Simulation summary

| formula | system | method | remark | result |
|---|---|---|---|---|
| N_O at the 180° domain wall on (010) in polar orthorhombic Hf0.5Zr0.5O2 (space group Pca2_1) | with the tetragonal pattern kept and the polar layers in register, cations ordered in planes that alternate along c, at +1% biaxial strain across the polar axis, charge -1, defect at (0.25, 0.75, 0.25) of the non-polar parent's cell, 3-fold O site, one defect per 53 Å² of wall | r2SCAN+rVV10 | not checked against measurements; the wall slides freely from some places; the wall is held partway through a step, so it depends on the defects' spacing; uncorrected for its images' field, which can attract the wall | binding energy to the wall (positive if they attract) 0.134 eV |
| vacant O site at the 180° domain wall lying in the (100) plane of the polar o-phase (Pca2₁) of Hf0.5Zr0.5O2 | tetragonal pattern maintained, in-register polar layers, cation planes alternating along the c axis, defect charge 0, position (0.25, 0.75, 0.25) in nonpolar parent coordinates, O site with CN = 3, DW area per defect 51 Å² | LDA on r2SCAN+rVV10 geometries | not checked against measurements; the wall slides freely from some places; the fixed cell favours places midway through a step | binding energy to the wall (positive if they attract) 0.081 eV |
| Gd in place of Hf at the 180° domain wall on (010) in polar orthorhombic (Pca21) Hf0.5Zr0.5O2 | with the tetragonal pattern kept and the polar layers in register, cations ordered in planes that alternate along c, charge -1, defect at (0, 0, 0) of the non-polar parent's cell, one defect per 53 Å² of wall | r2SCAN+rVV10 | not checked against measurements; the wall is held partway through a step, so it depends on the defects' spacing; uncorrected for its images' field, which can attract the wall | binding energy to the wall (positive if they attract) 0.146 eV |
| Y_Hf + V_O complex at the (100)-plane 180° domain wall in Pca2₁ orthorhombic HfO2 | tetragonal mode preserved across the wall, polar layers in registry, q = +1, defect pair at (0.5, 0, 0.5) and (0.25, -0.25, 0.25) in the nonpolar parent cell, 3-fold coordinated O site, one pair per 51 Å² of wall | HSE06 on r2SCAN+rVV10 geometries | not checked against measurements; the wall slides freely from some places; the fixed cell favours places midway through a step; uncorrected for its images' field, which can attract the wall | binding energy to the wall (positive if they attract) 0.443 eV |
| wz-ZnO with V_O at the 180° DW on (11-20) | inversion domain boundary of armchair type, q = +2, areal defect density 1/(116 Å²) | r2SCAN+rVV10 | not checked against measurements; uncorrected for its images' field, which can attract the wall | binding energy to the wall (positive if they attract) 0.196 eV; size of its energy difference between the two domains 0.000 eV |
| protonic defect bonded to O at the (010) 180° domain wall of ferroelectric orthorhombic Hf0.5Zr0.5O2 (space group Pca2₁) | with the tetragonal pattern reversed and the polar layers in register, which is locally Pbca, cations ordered in planes that alternate along c, charge +1, defect at (0.25, 0.75, 0.25) of the non-polar parent's cell, 3-fold O site, one defect per 53 Å² of wall | PBEsol on r2SCAN+rVV10 geometries | not checked against measurements; uncorrected for its images' field, which can attract the wall | binding energy to the wall (positive if they attract) 0.017 eV; size of its energy difference between the two domains 0.000 eV |
| B in place of Al at the 180° domain wall on (21-30) in wurtzite AlN | an IDB* with a kink every 2½ cells, whose step moves those kinks, charge 0, one defect per 123 Å² of wall | LDA on r2SCAN+rVV10 geometries | not checked against measurements | binding energy to the wall (positive if they attract) 0.197 eV; size of its energy difference between the two domains 0.000 eV |
| Sm_Hf at the 180° domain wall on (010) in polar orthorhombic Hf0.5Zr0.5O2 (space group Pca2_1) | X2^- mode changes sign across the DW, polar layers unshifted (locally Pbca), [001] layered cation ordering, q = -1, site (0, 0, 0) in the nonpolar reference cell, 1 defect/53 Å² of DW | LDA on r2SCAN+rVV10 geometries | not checked against measurements; uncorrected for its images' field, which can attract the wall | binding energy to the wall (positive if they attract) 0.050 eV; size of its energy difference between the two domains 0.001 eV |